Computed values

With r2SCAN+rVV10, we obtain for monoclinic silver palladium bromide AgPdBr₅ (C2/c, #15) a bare plasma frequency ωpl of 1.22 eV, a root-mean-square Fermi velocity of 2.39 ×10⁵ m/s, an interconnect figure of merit ρλ of 101 ×10⁻¹⁶ Ω m², a lowest plasma frequency ωp of 0.38 eV, a largest intraband plasma frequency of 2.03 eV and a ρ0λ along the best axis of 40.9 ×10⁻¹⁶ Ω m².
Calculations on triclinic Cr₂Ti₃NbP₆O₂₄ (P1, #1) with r2SCAN+U yield a modulus of rigidity of 50.1 GPa, an E of 133 GPa, a Poisson ratio of 0.33, a ρ of 3.30 g/cc, a K of 126 GPa and a universal elastic anisotropy index of 0.22.
With r2SCAN, we obtain for KInZrF6 (P-31c) an energy above hull (E_hull) of 87 meV/atom, a cohesion energy of 4.90 eV atom⁻¹ and a ρ of 3.50 g/cc.
With r2SCAN, we obtain for orthorhombic zirconium titanium oxide ZrTi₂O (Cmmm, #65) a first-neighbor distance r(Ti–O) of 2.08 Å and a first-neighbor distance r(Zr–O) of 2.33 Å.
Calculations on tetragonal Sr-Pt-Ag-In compound Sr₂Pt₃AgIn₄ (P4̄m2, #115) with r2SCAN yield a V/N of 23.8 Å3/atom.
Calculations on orthorhombic rubidium copper iodide RbCu₂I₃ (Cmcm, #63) with r2SCAN+rVV10 yield a density-of-states mass of conduction electrons of 0.27 m₀, a NC (300 K) of 3.6e+18 cm⁻³, an energy distance from the lowest conduction band to the next of 0.35 eV, an effective mass of holes of 6.7 m₀, a m*_DOS,h of 6.1 m₀ and a valence band effective density of states Nv at 300 K of 3.8e+20 cm⁻³.
With r2SCAN, we obtain for cubic V-Co-Zn compound VCo₂Zn (Fm3̄m, #225) a bulk modulus B of 187 GPa.
Calculations on monoclinic americium molybdenum oxide AmMoO₆ (P2₁/c, #14) with r2SCAN yield a first-neighbor distance r(Am–O) of 1.72 Å and a first-neighbor distance r(Mo–O) of 1.76 Å.
With r2SCAN+rVV10, we obtain for MgSnF4 (C2) an energy above hull (E_hull) of 45 meV/atom, a cohesion energy of 4.59 eV atom⁻¹, a ρ of 4.42 g/cc and a formation enthalpy with spin-orbit coupling of -3.108 eV atom⁻¹.
Calculations on orthorhombic lithium silver bromide Li₂AgBr₃ (Imm2, #44) with HSE06 yield a computed minimum direct band gap of 4.19 eV and a computed E_gap with SO coupling of 4.15 eV.
With r2SCAN+rVV10, we obtain for rhombohedral Ca₃Sb₂Te₂S₄ (R3̄m, #166) an average electron effective mass of 0.29 m₀.
With r2SCAN, we obtain for monoclinic thallium manganese vanadium selenide Tl₃Mn₂VSe₆ (C2/m, #12) a magnetic moment of 0.85 μB per atom.
Calculations on Ca4RhO6 (R-3c) with r2SCAN yield a computed E_gap of 0.00 eV.
With r2SCAN, we obtain for tetragonal Mg-V-Pd compound MgVPd₂ (P4/mmm, #123) a first-neighbor distance r(V–Pd) of 2.72 Å and a first-neighbor distance r(Mg–Pd) of 2.76 Å.
Calculations on monoclinic rubidium magnesium indium chloride RbMg₂In₂Cl₇ (C2/m, #12) with r2SCAN+rVV10 yield a V/N of 26.2 Å3/atom.
With r2SCAN+U, we obtain for monoclinic barium cerium chloride BaCeCl₅ (C2/c, #15) an electron effective mass in a direction tilted 5 degrees from the c axis of 44 m₀.
Calculations on La3RuC4 (C2/m) with r2SCAN yield a C–C nearest-neighbor distance of 1.32 Å, a first-neighbor distance r(Ru–C) of 2.01 Å and a first-neighbor distance r(La–C) of 2.58 Å.
Calculations on hexagonal potassium sodium gold phosphide K₃Na₂AuP₂ (P6₃/mmc, #194) with r2SCAN+rVV10 shifted to the HSE06 gap yield a computed onset energy in excess of the band gap Eg of 0.44 eV, a direct absorption edge (α = 10 μm⁻¹) of 2.34 eV, a 589 nm absorption coefficient due to k-conserving transitions of 4.6 per μm and a maximum theoretical PV efficiency for a 0.5-micrometer-thick absorber (direct absorption only) of 22.5 %.
Calculations on tetragonal scandium zinc germanide Sc₂ZnGe₂ (P4/mbm, #127) with r2SCAN yield a real part of the relative permittivity at 633 nm of 8.6 and an imaginary part of the dielectric function at 633 nm of 18.
With r2SCAN, we obtain for monoclinic barium calcium copper fluoride BaCaCuF₇ (P2₁/c, #14) a 5p-projected electron count per Ba site in the occupied bands of 5.9, an occupied Ba 5p band center relative to the valence band maximum of -8.59 eV, a 3d-projected electron count per Cu site in the occupied bands of 8.7, an occupied Cu 3d band center relative to the valence band maximum of -3.25 eV, a 2p-projected electron count per F site in the occupied bands of 5.7 and an occupied F 2p band center relative to the valence band maximum of -1.78 eV.
Calculations on rhombohedral rubidium potassium vanadium chloride Rb₃KVCl₆ (R3̄c, #167) with r2SCAN+U+rVV10 yield an average Bader charge of Rb of 0.86 e, an average Bader charge of K of 0.84 e, an average Bader charge of V of 1.44 e and an average Bader charge of Cl of -0.81 e.
Calculations on rhombohedral Ti-Nb-Fe compound TiNb₃Fe₈ (R3m, #160) with r2SCAN yield a magnetic moment of 1.36 μB per atom.
Calculations on trigonal Rb₃P₂Cl₉ (P3̄m1, #164) with r2SCAN+rVV10 yield an in-plane electron effective mass m*ab of 0.57 m₀ and an effective electron mass in the c direction of 0.49 m₀.
Calculations on orthorhombic Sc-Ni-Sn compound ScNiSn (Pnma, #62) with r2SCAN yield a 3d-projected electron count per Sc site in the occupied bands of 1.9, a centroid of the occupied Sc 3d PDOS (EF = 0) of -1.97 eV, a 3d-projected electron count per Ni site in the occupied bands of 8.9, a centroid of the occupied Ni 3d PDOS (EF = 0) of -1.89 eV, a 5s-projected electron count per Sn site in the occupied bands of 1.4 and a centroid of the occupied Sn 5s PDOS (EF = 0) of -8.08 eV.